Simulation summary

1. asymmetric Σ27 35.4° (1 -4 1)/(-11 -4 5) GB in CsCl-type RuAl with Ru on Al sites, most stable configuration found, antisite areal density 7.06 nm⁻²: PBEsol + Landauer transport (remark: the same calculation in r2SCAN missed its lab check on pure metals' clean boundaries; without spin, though a magnetic state lies lower) Sharvin-corrected specific resistance 1.87 fΩ m², mean reflection coefficient for electrons arriving from the (1 -4 1) grain 71.0 %, mean reflection coefficient for electrons arriving from the (-11 -4 5) grain 71.8 %, area-normalized Landauer conductance 0.3824 ×10¹⁵ S/m²
2. Cu (Fm-3m), Ag-F pair (Ag on Cu's site and F on Cu's site), 108-site supercell: RPBE on rescaled r2SCAN geometries (remark: the same calculation in r2SCAN missed its lab check on indium's pairs in Cu and Ag) maximum binding energy among the configurations examined (attraction positive) 0.146 eV
3. gaseous Zn(NCO)⁻, singlet, anion of: (isocyanato)zinc: ωB97X-D3(BJ) internuclear separation R(Zn–N) 2.167 Å
4. GaAs:Cd (F-43m, [Cd] = 1.4×10²¹ cm⁻³, 6.25% of the Ga sublattice), neutral dopants in a periodic supercell, undoped r2SCAN lattice parameters, without SOC: LAK on r2SCAN geometries (remark: not checked against measurements) change in VBM energy due to doping, with the host atom cores as reference 0.189 eV, VBM spectral weight 91 %, projection of the VBM state onto Cd 4.7 %, CBM shift upon doping, with host-core alignment 0.119 eV, CBM spectral weight 93 %, Cd-projected weight of the conduction-band edge 0.9 %
5. atomic H on the stepped Ir(211) surface, hydrogen in the energetically favored site, area density 1.4 nm⁻²: RPBE on rescaled rev-vdW-DF2 geometries (remark: the same calculation in rev-vdW-DF2 missed its lab check on pure metals) dissociative adsorption energy of gaseous H2 per H atom (negative for exothermic adsorption) -0.63 eV
6. Ca-substituted m-phase Hf0.5Zr0.5O2 (P21/c) with a Ca cation fraction of 3.12% and a compensating O-vacancy fraction of 1.56%, Zr16Hf15CaO63 SQS supercell, one configuration, matched to the polar phase's (001) plane at +1% biaxial strain, own lowest-energy orientation: r2SCAN+rVV10 mean BEC of Ca 2.53 e, mean BEC of Hf 5.15 e, mean BEC of Zr 5.22 e, mean BEC of O -2.59 e
7. HfMo2 (Fd-3m, #227), r2SCAN-optimized geometry: LAK + Boltzmann transport with a constant mean free path (remark: not checked against measurements) transverse orbital magnetoresistance ratio averaged over three axes for field times mean free path of 100 T nm 0.51 %, transverse orbital magnetoresistance ratio averaged over three axes for field times mean free path of 1000 T nm 24 %, relative resistivity change from orbital motion in a longitudinal magnetic field, averaged over three axes at Bℓ = 100 T nm 0.099 %, relative resistivity change from orbital motion in a longitudinal magnetic field, averaged over three axes at Bℓ = 1000 T nm 3.4 %
8. amorphous In-Ga-Zn oxide (In:Ga:Zn = 4:1:1), O atom (bonded to 2 In and 1 Zn; to 3 In and 1 Zn without the defect; 2.65 Å from the defect) at an O vacancy (charge +2; the missing O was bonded to 3 In and 1 Zn; nearest metals In at 2.4 Å, In at 2.6 Å, Zn at 2.6 Å, In at 2.7 Å and In at 3.3 Å): r²SCAN (remark: such values missed their lab check; a learned potential made the glass) NQCC C_Q for ¹⁷O 4.19 MHz, quadrupole asymmetry parameter η 0.26
9. elemental silicon, complex of an oxygen interstitial defect and platinum on a lattice site, charge -1, spin 1/2, about Cs symmetry, nucleus: Pt with 4 Si at 2.29 to 2.34 Å, part of the defect and with the most spin: HSE (remark: sensitive to the k-mesh) spin density integrated over the atom's Voronoi cell 0.215 electrons, Ns↑ − Ns↓ in the atom's PAW sphere -0.003 electrons, spin-up minus spin-down p occupation in the atom's PAW sphere 0.027 electrons, d-projected spin magnetization within the atom's PAW sphere 0.059 electrons
10. S adsorbed on free-standing monolayer 1T-SnS2: dielectric-dependent range-separated hybrid r2SCAN (remark: one charge is never the lowest in HSE06 (negative U); such values missed their lab check) (2+/1+) double donor level above the valence band 1.20 eV, (2+/1+) double donor level below the conduction band 2.38 eV, CTL (+2/+1) w.r.t. vacuum -6.82 eV, (1+/0) donor level above the valence band 1.18 eV, (1+/0) donor level below the conduction band 2.40 eV, CTL (+1/0) w.r.t. vacuum -6.84 eV
11. alpha-quartz silicon(IV) oxide (P3221, #154), complex of a lithium interstitial defect and silicon-site carbon, charge -1, atom: O with 1 C at 1.36 Å and 1 Si at 1.64 Å, 1.4 Å from the defect: r²SCAN ground-state Bader charge of O -1.40 e, change in O Bader charge relative to the perfect crystal 0.22 e
12. water-solvated [NbO(NH2OH)(OH)3(H2O)] complex, distorted octahedral, singlet, ligand bound by 1 O on N, protonated at amine N; ligand, in any protonation state: hydroxylamine: ωB97M-V/SMD//B3LYP-D4 with no outer waters partial charge on Nb from IAO population analysis 1.79 e, total IAO charge on coordinated NH2OH 0.25 e, IAO atomic charge of the oxido ligand -0.73 e, IAO charge on the water ligand 0.10 e, IAO group charge averaged over the hydroxide ligands -0.47 e, IAO partial charge of the most positively charged hydrogen atom 0.426 e
13. gaseous HfF(OH)2, name: fluorodihydroxohafnium: ωB97M-V//ωB97X-D3(BJ) (remark: not checked against measurements) VIE 7.14 eV, adiabatic ionization energy 6.87 eV, vertical first electron affinity 0.54 eV, adiabatic electron affinity 0.68 eV, vertical detachment energy (VDE) of the anion 1.19 eV
14. slab model of the monoclinic Hf0.5Zr0.5O2 (100) surface (P21/c, free-standing, 6 cation layers), alternate-plane Hf/Zr ordering, ε_biaxial = -1.5%, bare surfaces: r2SCAN+rVV10 (remark: not checked against measurements) eff. coordination no., cation layer 1 from the surface, avg. of both faces 5.3, eff. coordination no., cation layer 2 from the surface, avg. of both faces 6.8, eff. coordination no., cation layer 3 from the surface, avg. of both faces 6.8
15. Cl atom loss from gaseous Si2H5Cl to form Si2H5, parent molecule: chlorodisilane: B2GP-PLYP-D3(BJ)//ωB97X-D3(BJ) (remark: not checked against measurements) BDE at 0 K 4.46 eV
16. Ba2Cd3Bi4 (Cmce, #64), r2SCAN-optimized geometry with lattice parameters a < c < b: LAK + Boltzmann transport with a constant mean free path (remark: the same calculation in r2SCAN missed its lab check; without dispersion, so weakly bound layers or chains may lie too far apart; the mean Hall coefficient's sign depends on the scattering that is assumed; may not be converged; so anisotropic that a polycrystal's value can lie far from the mean) weak-field ordinary Hall coefficient at 295 K with the magnetic field along the a axis 32.7 ×10⁻¹⁰ m³/C, ordinary low-field Hall coefficient RH for B ∥ b at 295 K (negative for electrons) 7.51 ×10⁻¹⁰ m³/C, weak-field ordinary Hall constant at 295 K for a c-axis field (positive if hole-like) 6.87 ×10⁻¹⁰ m³/C, ordinary Hall coefficient R0 in the weak-field limit at 295 K, averaged over directions (negative for electron-like carriers) 15.7 ×10⁻¹⁰ m³/C